Computed values

With PBEsol, we obtain for an iron-on-cobalt substitution (Fe_Co) (site 2 of 4) in Co₇Ru₅ (P-6m2) (4.76% Fe) (remark: doubtful) a DOS within ~0.4 eV of EF of 1.084 states/eV per atom, a spin polarization around the Fermi energy of -15.65 %, a total spin moment per cell of 23.91 μ_B and a maximum spin magnetic moment on a single atom of 2.559 μ_B.
Calculations on a neutral Zn interstitial in Ba2SrZn (P4/mmm) (32-atom cell) with r2SCAN yield a maximum host-atom displacement Δr_max of 0.140 Å.
With HSE06, we obtain for the (10-10) surface of Ag2CrO2 (P-3m1) (7.6 Å film) (remark: doubtful: it includes the strain energy of another functional's geometry) a surface energy per unit area of 1.00 J/m^2.
Calculations on hexagonal MgB₂ with PBEsol yield a DOS within ~0.4 eV of EF of 0.229 states/eV per atom.
Calculations on Ca5As4P4 (C2/m) with LDA (remark: without LO-TO splitting) yield an ω_max(Γ) of 465 cm-1.
Calculations on ZnIr₃Fe₂(110) surface (P4/mmm) (7.6 Å film) with HSE06 yield a magnetic moment of 1.48 μ_B/atom.
Calculations on a rhodium-on-tin substitution (Rh_Sn) in stannite SnCdCu₂Se₄ (I-42m) (1 in 4) with HSE06 yield a theoretical width of the largest electronic gap close to EF of 0.578 eV and a theoretical occupied-unoccupied gap of 0.000 eV. When undoped SnCdCu2Se4 (tetragonal, I-42m) is measured, the band gap is 0.96 eV.
With r2SCAN, we obtain for a palladium-on-vanadium substitution (Pd_V) in zircon-type VScO₄ (I4₁/amd) (1 in 8) a unit-cell parameter a of 6.784 Å, a c-axis lattice parameter of 6.169 Å, an average bond length at the dopant site (4 nearest neighbors) of 1.861 Å and a change in average atomic volume of 0.955 %.
With PBEsol, we obtain for BeMgGe₂P₄ (C2) an energy at which optical absorption first reaches 10 per micrometre of 2.085 eV, a reflectance (589 nm) of 37.05 %, a real part of the complex refractive index at 589 nm of 4.048, a 589 nm extinction coefficient of 0.486, a real part of the complex refractive index at 193 nm of 1.482 and a 193 nm extinction coefficient of 2.618.
Calculations on a neutral germanium vacancy (V_Ge) in IrRhSrGe₂ (I-4m2) (25-atom cell, from the pure elements) with PBEsol yield a formation enthalpy of 3.25 eV.
With r2SCAN-L, we obtain for a neutral In-on-Al antisite (site 2 of 2) in Sc4InAl2N7 (Cm) (42-atom cell, from the pure elements) (remark: doubtful: it includes the strain energy of another functional's geometry) a formation enthalpy of 2.98 eV.
With r2SCAN, we obtain for Co₂Mo₂W(110) surface (I4mm) (4.4 Å film) a DOS within ~0.2 eV of EF of 1.074 states/eV per atom, a spin polarization around the Fermi energy of -26.27 % and a maximum spin magnetic moment on a single atom of 1.151 μ_B.